| Compound | Symmetry | Method | Remark | Elongation of the equilibrium shape | Flatness of the equilibrium shape | Share of the equilibrium shape on its main form of face [%] | Mean surface energy of the equilibrium shape [J/m²] | Formation energy of a 5 nm particle [eV per atom] | Sphericity of the equilibrium shape |
|---|---|---|---|---|---|---|---|---|---|
| umangite (Cu3Se2) | - | r²SCAN+rVV10 | with most of the surface rearranged | 1 | 1.09 | 49 | 0.628 | -0.098 | 0.96 |
| Ca2Pd2In | C2/c, no. 15 | r²SCAN+rVV10 | - | 1.07 | 1.007 | 17 | 1.08 | -0.561 | 0.96 |
| CaHf2P3 | P-3m1 | r²SCAN | - | 1.04 | 1 | 100 | 0.79 | -1.305 | 0.81 |
| LiSr4Ag3 | Pmm2 | r²SCAN+rVV10 | - | 1.08 | 1.149 | 35 | 0.58 | -0.038 | 0.93 |